Simulation summary

Q: What does HSE06 on r2SCAN geometries give for an O atom (bonded to 2 In, 1 Ga and 1 Zn; to 3 In and 1 Zn without the defect; 3.80 Å from the defect) at an O vacancy with one H 3.5 Å away (charge -1; as H on metal; the missing O was bonded to 3 In and 1 Zn; the metals nearest to the vacant site are Zn at 1.5 Å, Zn at 1.7 Å, Zn at 1.8 Å, Zn at 2.4 Å and Zn at 3.2 Å) in amorphous InGaZnO4 (remark: such values missed their lab check; a learned potential made the glass; metals trap two of the electrons, and in HSE06 such forms are almost never as stable as charge +1; includes a lasting rearrangement of the glass)?
A: The ¹⁷O quadrupole coupling constant (C_Q) is 2.55 MHz.

Task: estimate the HSE06 on r2SCAN geometries result for an O atom (bonded to 3 Ga; 3.61 Å from the defect) (the higher in coupling of 2 such) at interstitial H (charge -1; as a hydroxyl; nearest metals Ga at 2.4 Å, Ga at 2.6 Å, Ga at 3.0 Å, Ga at 3.4 Å and Ga at 3.4 Å) in amorphous Ga2O3 (a-Ga2O3) (remark: such values missed their lab check; a learned potential made the glass; metals trap two of the electrons; includes a lasting rearrangement of the glass).
Answer: ¹⁷O quadrupole coupling constant (C_Q) 6.18 MHz

Task: estimate the HSE06 on r2SCAN geometries result for an O atom (bonded to 3 Ga; 3.23 Å from the defect) at an O vacancy (charge 0; the missing O was bonded to 3 Ga; nearest metals Ga at 1.5 Å, Ga at 1.5 Å, Ga at 3.4 Å, Ga at 3.7 Å and Ga at 3.7 Å) in indium gallium oxide (amorphous, 1 In per 5 Ga) (remark: such values missed their lab check; a learned potential made the glass; includes a lasting rearrangement of the glass).
Answer: ¹⁷O quadrupole coupling constant (C_Q) 5.97 MHz

Task: estimate the HSE06 on r2SCAN geometries result for an O atom (bonded to 1 In and 3 Ga at 1.87 to 2.41 Å) in amorphous In-Ga-Zn oxide (In:Ga:Zn = 1:2:1) (defect-free, quenched sample 8) (remark: such values missed their lab check; a learned potential made the glass).
Answer: ¹⁷O quadrupole coupling constant (C_Q) 3.75 MHz

Q: What does HSE06 on r2SCAN geometries give for an O atom (bonded to 3 In; 2.40 Å from the defect) at interstitial H (charge -1; as a hydroxyl; nearest metals In at 2.5 Å, Ga at 2.7 Å, In at 2.8 Å, In at 2.8 Å and In at 3.1 Å) in indium gallium oxide (amorphous, 3 In per 1 Ga) (remark: such values missed their lab check; a learned potential made the glass; metals trap two of the electrons, and in HSE06 such forms are almost never as stable as charge +1)?
A: The ¹⁷O quadrupole coupling constant (C_Q) is 3.94 MHz.

Q: What does r2SCAN give for an O atom (bonded to 1 In and 3 Zn at 1.92 to 2.08 Å) in indium zinc oxide (amorphous, 1 In per 1 Zn) (quenched structure 5, no defects) (remark: such values missed their lab check; a learned potential made the glass)?
A: The ¹⁷O quadrupole coupling constant (C_Q) is 3.36 MHz and the electric-field-gradient (EFG) asymmetry η is 0.56.

Task: estimate the r2SCAN result for an O atom (bonded to 1 Ga and 2 Zn; 3.47 Å from the defect) at an O vacancy (charge 0; the missing O was bonded to 1 Ga and 2 Zn; nearest metals Zn at 1.3 Å, Ga at 1.6 Å, Zn at 1.7 Å, Zn at 3.4 Å and Ga at 3.5 Å) in amorphous Ga-Zn oxide (Ga:Zn = 1:2) (remark: such values missed their lab check; a learned potential made the glass).
Answer: ¹⁷O quadrupole coupling constant (C_Q) 5.12 MHz and electric-field-gradient (EFG) asymmetry η 0.29

Task: estimate the r2SCAN result for an O atom (bonded to 4 Zn; 3.62 Å from the defect) at interstitial H (charge -1; as H on metal; nearest metals Zn at 1.7 Å, Zn at 2.0 Å, In at 2.0 Å, In at 2.8 Å and Zn at 3.3 Å) in indium zinc oxide (amorphous, 1 In per 2 Zn) (remark: such values missed their lab check; a learned potential made the glass; it may ionize in a larger cell; usually not the lowest form at this charge).
Answer: ¹⁷O quadrupole coupling constant (C_Q) 2.03 MHz and electric-field-gradient (EFG) asymmetry η 0.77

Task: estimate the HSE06 on r2SCAN geometries result for an O atom (bonded to 3 In; 3.15 Å from the defect) at an O vacancy holding two H (charge 0; as two H on metals; the missing O was bonded to 4 In; nearest metals In at 2.2 Å, In at 2.2 Å, In at 2.3 Å, In at 2.4 Å and Ga at 3.7 Å) in amorphous In-Ga oxide (In:Ga = 2:1) (remark: such values missed their lab check; a learned potential made the glass).
Answer: ¹⁷O quadrupole coupling constant (C_Q) 5.95 MHz

Task: estimate the HSE06 on r2SCAN geometries result for an O atom (bonded to 3 Ga; 3.69 Å from the defect) at an O vacancy holding one H (charge +1; as H on metal; the missing O was bonded to 2 Ga and 1 Zn; nearest metals Ga at 1.7 Å, Ga at 2.2 Å, Zn at 2.7 Å, Ga at 2.9 Å and Ga at 3.5 Å) in amorphous multicomponent oxide with In, Ga and Zn cations in a mole ratio of 1:4:1 (remark: such values missed their lab check; a learned potential made the glass).
Answer: ¹⁷O quadrupole coupling constant (C_Q) 5.75 MHz

Q: What does r2SCAN give for an O atom (bonded to 2 In and 1 Ga; 3.11 Å from the defect) at an O vacancy with one H 3.6 Å away (charge -1; as H on metal; the missing O was bonded to 3 In and 1 Ga; the metals nearest to the vacant site are Zn at 1.5 Å, Ga at 1.6 Å, In at 2.5 Å, Zn at 2.8 Å and Zn at 3.5 Å) in amorphous multicomponent oxide with In, Ga and Zn cations in a mole ratio of 3:1:2 (remark: such values missed their lab check; a learned potential made the glass; it may ionize in a larger cell; metals trap two of the electrons, and in HSE06 such forms are almost never as stable as charge +1)?
A: The ¹⁷O quadrupole coupling constant (C_Q) is 4.49 MHz and the electric-field-gradient (EFG) asymmetry η is 0.13.

Q: What does HSE06 on r2SCAN geometries give for an O atom (bonded to 2 In and 1 Zn at 1.93 to 2.09 Å) in amorphous multicomponent oxide with In, Ga and Zn cations in a mole ratio of 3:1:1 (quenched structure 8, no defects) (remark: such values missed their lab check; a learned potential made the glass)?
A: The ¹⁷O quadrupole coupling constant (C_Q) is 4.11 MHz.